When PtSi3 (R-3m) is calculated with DFT (r2SCAN), the formation energy per atom is -0.3 eV/atom.

We ran DFT (r2SCAN) on trigonal InB (P-3m1) and found that its formation energy per atom is 0.1 eV/atom.

We ran DFT (r2SCAN) on Ag7Mg7Fe3AlO3F27 (P3) and found that its formation energy per atom is -2.7 eV/atom.

We ran DFT (r2SCAN) on orthorhombic Mn2FeGa (Cmcm) and found that its formation energy per atom is -0.1 eV/atom.

When monoclinic Li2Cu2O3 (C2) is calculated with DFT (r2SCAN), the formation energy per atom is -1.2 eV/atom.

We ran DFT (r2SCAN) on Ag2NbSbO6 (C2/m) and found that its formation energy per atom is -1.6 eV/atom.

We ran hybrid DFT (HSE06) on AlVO3 (R32) and found that its formation energy per atom is -2.9 eV/atom.

We ran r2SCAN+rVV10 on orthorhombic KBa3PbBi (Pmc21) and found that its formation energy per atom is -0.8 eV/atom.